Calculated properties

According to PET-MAD-S 1.6 (machine-learned potential), Zr₅Ti₃Se₈ [Cm, #8] (remark: doubtful: the cell and its end members may not have kept one structure) has a ΔE_mix vs. Pnma TiSe and Pnma ZrSe of 15.91 meV atom⁻¹.